1. Ni at the Σ11 (113)[1-10] symmetric tilt grain boundary in fcc Cu, substituting for Cu, 3.14 solute atoms per nm²: PBEsol + Landauer transport (remark: the same calculation in r2SCAN missed its lab check on pure metals' clean boundaries; the solute hardly binds there; the solute's site lies off the boundary plane; may not be converged) specific resistance added to the clean boundary's 0.050 fΩ m², specific resistance 0.115 fΩ m², mean electron reflection probability 11.6 %, Landauer conductance per area 1.005 ×10¹⁵ S/m²
2. Cu at the Σ11 (113)[1-10] symmetric tilt grain boundary in fcc Ir, substituting for Ir, 1.17 solute atoms per nm²: PBEsol + Landauer transport (remark: the same calculation in r2SCAN missed its lab check on pure metals' clean boundaries; may not be converged) specific resistance added to the clean boundary's 0.062 fΩ m², specific resistance 0.341 fΩ m², mean electron reflection probability 41.2 %, Landauer conductance per area 1.207 ×10¹⁵ S/m²
3. O impurity atom in an interstitial site of the asymmetric 33.6° Σ33 (-2 -13 5)/(-3 -3 2) GB in bcc Mo, site ranked 76 of 90 from the most stable by a learned potential, 0.72 solute atoms per nm²: LAK + Landauer transport (remark: the same calculation in r2SCAN missed its lab check on pure metals' clean boundaries) specific resistance added to the clean boundary's 0.098 fΩ m², specific resistance 0.985 fΩ m², mean electron reflection probability (incident from the (-2 -13 5) grain) 53.8 %, mean electron reflection probability (incident from the (-3 -3 2) grain) 53.3 %, Landauer conductance per area 0.5443 ×10¹⁵ S/m²
4. W at the Σ5 (310)[001] symmetric tilt grain boundary in fcc Rh, substituting for Rh, 1.09 solute atoms per nm²: PBEsol + Landauer transport (remark: the same calculation in r2SCAN missed its lab check on pure metals' clean boundaries; may not be converged) specific resistance added to the clean boundary's 0.029 fΩ m², specific resistance 0.572 fΩ m², mean electron reflection probability 57.4 %, Landauer conductance per area 1.003 ×10¹⁵ S/m²
5. Ni on the Al site at the Σ5 (210)[001] symmetric tilt grain boundary of L1_2 Al<sub>3</sub>Sc, 2.68 solute atoms per nm²: LAK + Landauer transport (remark: the same calculation in r2SCAN missed its lab check on pure metals' clean boundaries; may not be converged) specific resistance added to the clean boundary's 0.97 fΩ m², specific resistance 2.53 fΩ m², mean electron reflection probability 59.2 %, Landauer conductance per area 0.2343 ×10¹⁵ S/m²
6. B at the (11-22)[1-100] symmetric tilt boundary in hexagonal close-packed Ru, interstitial, 1.06 solute atoms per nm²: r²SCAN + Landauer transport (remark: this method missed its lab check on pure metals' clean boundaries; may not be converged) specific resistance added to the clean boundary's 0.001 fΩ m², specific resistance 0.393 fΩ m², mean electron reflection probability 39.8 %, Landauer conductance per area 1.012 ×10¹⁵ S/m²
7. C substituting for Si at the (113) twin boundary in C54 TiSi2, 1.4 solute atoms per nm², with a the shortest axis and c the longest: LAK + Landauer transport (remark: the same calculation in r2SCAN missed its lab check on pure metals' clean boundaries; may not be converged) specific resistance added to the clean boundary's -0.040 fΩ m², specific resistance 1.62 fΩ m², mean electron reflection probability 49.5 %, Landauer conductance per area 0.3053 ×10¹⁵ S/m²
8. interstitial B atom at the (310) boundary of a Σ5 [001] symmetric tilt bicrystal of CsCl-type NiAl, 1.29 solute atoms per nm²: LAK + Landauer transport (remark: the same calculation in r2SCAN missed its lab check on pure metals' clean boundaries) specific resistance added to the clean boundary's 0.047 fΩ m², specific resistance 0.641 fΩ m², mean electron reflection probability 39.0 %, Landauer conductance per area 0.6085 ×10¹⁵ S/m²
9. interstitial C at the θ-CuAl<sub>2</sub> (101)[010] symmetric tilt grain boundary, 1.08 solute atoms per nm²: r²SCAN + Landauer transport (remark: this method missed its lab check on pure metals' clean boundaries; a lower structure of the clean boundary exists) specific resistance added to the clean boundary's 0.049 fΩ m², specific resistance 0.719 fΩ m², mean electron reflection probability 41.2 %, Landauer conductance per area 0.5739 ×10¹⁵ S/m²
10. O interstitial at the 61.9° Σ17 (1 -5 5)/(-7 -1 1) asymmetric GB of CaF2-type CoSi<sub>2</sub>, site ranked 55 of 77 from the most stable by a learned potential, 0.99 solute atoms per nm²: LAK + Landauer transport (remark: the same calculation in r2SCAN missed its lab check on pure metals' clean boundaries; may depend on the cell's size; without spin, though a magnetic state lies lower; may not be converged) specific resistance added to the clean boundary's 0.48 fΩ m², specific resistance 3.57 fΩ m², mean electron reflection probability (incident from the (1 -5 5) grain) 74.0 %, mean electron reflection probability (incident from the (-7 -1 1) grain) 73.6 %, Landauer conductance per area 0.2067 ×10¹⁵ S/m²
11. interstitial O at the Σ7 (321)[-111] symmetric tilt grain boundary in CsCl-type RuAl, 3.0 solute atoms per nm²: LAK + Landauer transport (remark: the same calculation in r2SCAN missed its lab check on pure metals' clean boundaries; may not be converged) specific resistance added to the clean boundary's 0.030 fΩ m², specific resistance 1.21 fΩ m², mean electron reflection probability 62.3 %, Landauer conductance per area 0.5146 ×10¹⁵ S/m²